Simulation summary

- isolated slab with 6 metal-atom layers built from bulk ferroelectric Pca21 Hf0.5Zr0.5O2 in the (001) orientation, c polar axis, Hf and Zr ordered in alternate planes, 1×2 lateral cell, 2 pairs of OH⁻ (positive face) and H⁺ (negative face), 2 La at Hf sites plus 1 O vacancy per 53 Å² cell, dopants in the surface cation layer of the positive face: r2SCAN on r2SCAN+rVV10 geometries (remark: the same calculation in r2SCAN+rVV10 missed its lab check; includes a lasting rearrangement of the host; includes a rearrangement of a face with the dopants in the middle) La segregation energy with respect to the middle of the slab (negative values favour segregation) -0.930 eV per La